DFT results

La,Gd-codoped polar orthorhombic (Pca2_1) Hf0.5Zr0.5O2 with La on 6.25% and Gd on 6.25% of the cation sites and compensating vacancies on 3.12% of the O sites, relaxed lattice parameters and positions (zero stress), one Hf14Zr14La2Gd2O62 SQS, no configurational averaging / r2SCAN+rVV10 (remark: not checked against measurements) / direction-averaged optical permittivity: 4.77